orthorhombic perovskite NaSbO3, initial space group Pna21 by r2SCAN -> energy per atom referenced to the Pnma structure 0.00 meV/atom
Ca2PI in R-3m, +2.4% uniaxial strain along [11-20], other dimensions held by HSE06@PBE -> theoretical bandgap energy 2.63 eV
FeCoPd in #156, +1% uniaxial deformation along [0001] by MACE-MPA-0 (machine-learned potential) -> cell volume per atom 13.1 Å³/atom
SnPtS4 in #10, biaxially strained by +1% in the (100) plane by PBE+D3(BJ) -> length of lattice vector a 5.219 Å, cell parameter along the b axis 3.665 Å, c 6.313 Å, volumetric mass density 6.080 g/cm3, mean NN distance 2.435 Å, d_min(Sn–first shell) 2.564 Å
Sb2WO6 in #41 by PBEsol (remark: doubtful: it includes the strain energy of another functional's geometry) -> formation energy -1.69 eV per atom
α-PbO2-type SnO2 in Pbcn by optB88-vdW -> Debye temperature derived from elastic moduli 455.7 K; vs measured: SnO2 (P42/mnm): Debye temperature 570 K
GeSi5N8 in #6, biaxially strained by -1.5% in the (001) plane by MACE-MPA-0 (machine-learned potential) -> elastic strain energy 6.791 meV/atom, half-trace of the in-plane stress tensor (compression negative) -6.838 GPa
NaLaTi2O6 in #123, with the lattice vectors of NaLaZr2O6 by revPBE -> theoretical direct band gap 1.912 eV
HgMg2Se3 in #164 by PET-OMat-S (machine-learned potential) (remark: without LO-TO splitting) -> highest phonon wavenumber at q = 0 (without LO–TO splitting) 282 1/cm
CrTaC2 in P4/mmm by PBE -> cell volume per atom 10.3 Å³/atom
ZnTe in P6422 by Stillinger-Weber (force field) (remark: doubtful: it relaxed to a cell whose proportions differ from the given one's by over 8%) -> lowest zone-center optical phonon frequency (negative if imaginary) 58.41 1/cm
cubic CsPbCl3 in #221, biaxially strained by -0.8% in the (111) plane by GW (G₀W₀@PBE) -> theoretical bandgap energy 3.14 eV